Computed values

TaN (P6̄2m), ε_[0001] = +0.8%, uniaxial / DFT-PBEsol / near-Fermi-level density of states (DOS, window half-width ≈ 0.2 eV) 0.098 states/eV per atom / strain energy Es 1.309 meV/atom / axial stress under uniaxial loading (tensile positive) 4.907 GPa
WC-type VC, under biaxial strain of +1% in the (0001) plane / DFT-r2SCAN / near-Fermi-level density of states (DOS, window half-width ≈ 0.2 eV) 0.358 states/eV per atom / mean Fermi velocity ⟨vF⟩ 3.615 10⁵ m/s / spin polarization near EF 12.35 % / maximum local spin moment 0.798 μB / strain energy Es 3.371 meV/atom / mean in-plane stress (negative in compression) 5.805 GPa
tetragonal rutile VO₂, under biaxial strain of +0.8% in the (001) plane / WC / near-Fermi-level density of states (DOS, window half-width ≈ 0.2 eV) 0.485 states/eV per atom / spin polarization near EF 89.63 % / maximum local spin moment 0.997 μB
TiAg (P4/nmm), lattice parameters set to TiCd values / DFT-r2SCAN / near-Fermi-level density of states (DOS, window half-width ≈ 0.2 eV) 0.664 states/eV per atom
Ta₂W₃C₂N₃ (Pm) / optB86b-vdW / near-Fermi-level density of states (DOS, window half-width ≈ 0.2 eV) 0.192 states/eV per atom
HfZrSe₃Te (P3m1), under biaxial strain of -1% in the (0001) plane / rev-vdW-DF2 / near-Fermi-level density of states (DOS, window half-width ≈ 0.2 eV) 0.211 states/eV per atom
Ag2NiSn (Pm), +2.25% biaxial strain in the (001) plane, other dimensions held / DFT (LDA) / near-Fermi-level density of states (DOS, window half-width ≈ 0.2 eV) 0.452 states/eV per atom
PtNi₃Pd₂Si₂ (Pm) / DFT-PBEsol / near-Fermi-level density of states (DOS, window half-width ≈ 0.2 eV) 0.497 states/eV per atom
Hf₂Au (I4/mmm) / DFT-r2SCAN / near-Fermi-level density of states (DOS, window half-width ≈ 0.2 eV) 0.305 states/eV per atom / mean Fermi velocity ⟨vF⟩ 5.536 10⁵ m/s
Pd₆Ge₂Si (P6̄), under biaxial strain of -3.6% in the (0001) plane / DFT-r2SCAN / near-Fermi-level density of states (DOS, window half-width ≈ 0.2 eV) 0.223 states/eV per atom / strain energy Es 17.69 meV/atom / mean in-plane stress (negative in compression) -5.705 GPa
Li2NiIn (F-43m), -2.4% biaxial strain in the (111) plane / DFT (LDA) / near-Fermi-level density of states (DOS, window half-width ≈ 0.2 eV) 0.434 states/eV per atom / mean Fermi velocity ⟨vF⟩ 7.113 10⁵ m/s / strain energy Es 7.930 meV/atom / mean in-plane stress (negative in compression) -4.032 GPa
In₂Sn₅ (C2/m) / RPBE / near-Fermi-level density of states (DOS, window half-width ≈ 0.2 eV) 0.513 states/eV per atom
In (Fm3̄m) / DFT-PBEsol / near-Fermi-level density of states (DOS, window half-width ≈ 0.2 eV) 0.427 states/eV per atom / mean Fermi velocity ⟨vF⟩ 15.01 10⁵ m/s / elastic stiffness c11 44.10 GPa / elastic stiffness c12 44.96 GPa / elastic stiffness c44 10.85 GPa
MoSiC₂ (P6₃mc) / revPBE / near-Fermi-level density of states (DOS, window half-width ≈ 0.2 eV) 0.432 states/eV per atom
B20 MnSi, ε_[111] = +1.6%, uniaxial / DFT-r2SCAN (remark: doubtful: the run may have ended in a false, metastable or unconverged electronic or spin state) / near-Fermi-level density of states (DOS, window half-width ≈ 0.2 eV) 0.472 states/eV per atom / spin polarization near EF 3.65 % / maximum local spin moment 2.163 μB [experimental value: unstrained MnSi (cubic B20, P213): ordered moment 0.4 μB (for Mn, helimagnetic ordered state)]
BaFe₂P₂I₂ (Immm), ε_[100] = +0.5%, uniaxial / DFT-PBEsol (remark: doubtful) / near-Fermi-level density of states (DOS, window half-width ≈ 0.2 eV) 0.384 states/eV per atom / spin polarization near EF 1.00 %
rhombohedral Ni₃Se₂ / DFT-r2SCAN / near-Fermi-level density of states (DOS, window half-width ≈ 0.2 eV) 0.418 states/eV per atom
Zr₂Ag (I4/mmm) / AM05 / near-Fermi-level density of states (DOS, window half-width ≈ 0.2 eV) 0.612 states/eV per atom / mean Fermi velocity ⟨vF⟩ 4.189 10⁵ m/s
Nb₃Mo₃RhAl (Pmm2) / PW91 / near-Fermi-level density of states (DOS, window half-width ≈ 0.2 eV) 1.182 states/eV per atom
IrRh (P4/mmm) / DFT-r2SCAN / near-Fermi-level density of states (DOS, window half-width ≈ 0.2 eV) 1.098 states/eV per atom / mean Fermi velocity ⟨vF⟩ 6.245 10⁵ m/s
Ru₂Ge₃ (P3̄m1) / DFT-r2SCAN / near-Fermi-level density of states (DOS, window half-width ≈ 0.2 eV) 0.489 states/eV per atom
SnBiSbSe₄ (R3m), ε_[0001] = -1%, uniaxial / revTPSS / near-Fermi-level density of states (DOS, window half-width ≈ 0.2 eV) 0.377 states/eV per atom
LaHf₃Bi₅ (P6̄2m), under an applied pressure of 4.5 GPa / DFT-PBE / near-Fermi-level density of states (DOS, window half-width ≈ 0.2 eV) 0.474 states/eV per atom
LiYZnP₂ (Pmmm) / LAK / near-Fermi-level density of states (DOS, window half-width ≈ 0.2 eV) 0.186 states/eV per atom
CrSe2, sheet, +2% uniaxial strain in its plane, at right angles to a shortest lattice vector / DFT-r2SCAN / near-Fermi-level density of states (DOS, window half-width ≈ 0.2 eV) 0.600 states/eV per atom / spin polarization near EF 72.99 % / maximum local spin moment 2.654 μB / strain energy Es 2.357 meV/atom / uniaxial stress (tension positive) 0.991 N/m
HfNbSi2 (Pmmm) / DFT-PBE / near-Fermi-level density of states (DOS, window half-width ≈ 0.2 eV) 0.551 states/eV per atom / mean Fermi velocity ⟨vF⟩ 5.353 10⁵ m/s
TaNbCN (P3m1) / DFT-r2SCAN / near-Fermi-level density of states (DOS, window half-width ≈ 0.2 eV) 0.508 states/eV per atom / mean Fermi velocity ⟨vF⟩ 3.778 10⁵ m/s
Bi₂RuFeO₆ (R3) / DFT-PBE / near-Fermi-level density of states (DOS, window half-width ≈ 0.2 eV) 0.729 states/eV per atom / spin polarization near EF 28.66 % / maximum local spin moment 3.682 μB
TaSiC₂ (P6₃mc), ε_[11̄00] = -2.25%, uniaxial / DFT-r2SCAN / near-Fermi-level density of states (DOS, window half-width ≈ 0.2 eV) 0.347 states/eV per atom
Mn₂Co₃Ni₃ (Pmm2), applied [100]–[001] shear of +4.5% / DFT-r2SCAN / near-Fermi-level density of states (DOS, window half-width ≈ 0.2 eV) 0.723 states/eV per atom / spin polarization near EF -32.69 % / maximum local spin moment 3.347 μB
SnPtSe4 (P3m1), on the lattice of SnPtS4 / PBE+rVV10L / near-Fermi-level density of states (DOS, window half-width ≈ 0.2 eV) 0.140 states/eV per atom
TiVSi₄ (Amm2) / revPBE / near-Fermi-level density of states (DOS, window half-width ≈ 0.2 eV) 0.499 states/eV per atom